Computed values

formula  space group  system  functional  remark  result
CsTeSe3  P2_1/c  interstitial H atom  HSE06  -  transition level above valence band (+1/-1) 0.45 eV; transition level below conduction band (+1/-1) 0.86 eV
ordered Cd0.5Zn0.5Se  Pmn2_1  native Cd interstitial  r2SCAN+rVV10 with HSE06 band edges  further charges may be stable  transition level above valence band (+2/+1) 1.34 eV; transition level below conduction band (+2/+1) 0.51 eV; transition level above valence band (+1/0) 1.59 eV; transition level below conduction band (+1/0) 0.26 eV
4H-SiC  P63mc  Mg on Si's site next to S on C's site  r2SCAN  at or just beyond a band edge in HSE06  transition level above valence band (+2/+1) -0.26 eV
MgZrN2  I4_1/amd  Mg antisite on the Zr site  r2SCAN with HSE06 band edges  further charges may be stable  transition level above valence band (0/-1) 0.00 eV; transition level below conduction band (0/-1) 1.59 eV; transition level above valence band (-1/-2) 0.01 eV; transition level below conduction band (-1/-2) 1.58 eV
α-GeTe  R3m  Cr-on-Ge substitution  r2SCAN+rVV10 with HSE06 band edges  -  transition level above valence band (+1/0) 0.09 eV; transition level below conduction band (+1/0) 0.64 eV; transition level above valence band (0/-1) 0.44 eV; transition level below conduction band (0/-1) 0.28 eV
alpha-Al2O3  R-3c  Sn-on-Al substitution  PBE0  -  transition level above valence band (+1/-1) 6.21 eV
zircon-type HfSiO4  -  Al–Si complex (Al_Si–Si_Hf)  PBE0  Al_Si–Si_Hf(+1) can rearrange into a lower defect; Al_Si–Si_Hf can rearrange into a lower defect; the host may rearrange around Al_Si–Si_Hf(+1)  transition level above valence band (+1/0) 0.91 eV
RbPaS3  Pm-3m  Zr-on-Pa substitution  r2SCAN+rVV10 with HSE06 band edges  further charges may be stable  transition level above valence band (+1/-1) 0.18 eV; transition level below conduction band (+1/-1) 1.94 eV
CuBeGaSe3  Cm  Mg-on-Cu substitution  HSE06  further charges may be stable  transition level above valence band (+1/-1) 1.68 eV; transition level below conduction band (+1/-1) 0.11 eV
InGaZnO4  P2/m  N–Zn complex (N_O–Zn_Ga), an ordered alloy  HSE06  the host may rearrange around N_O–Zn_Ga(+2)  transition level above valence band (+2/-1) 1.55 eV; transition level below conduction band (+2/-1) 1.43 eV
InAl3As4  P-43m  As vacancy  DD-RSH-CAM  -  transition level above valence band (+3/+1) 0.34 eV; transition level below conduction band (+3/+1) 1.95 eV; transition level above valence band (+1/0) 1.39 eV; transition level below conduction band (+1/0) 0.90 eV; transition level above valence band (0/-1) 1.44 eV; transition level below conduction band (0/-1) 0.85 eV
hexagonal La2O3  -  C-on-La substitution  HSE06  C_La(-3) can rearrange into a lower defect; C_La can rearrange into a lower defect; the host may rearrange around C_La(-4); the host may rearrange around C_La(-3)  transition level above valence band (-3/-4) 4.30 eV; transition level below conduction band (-3/-4) 1.01 eV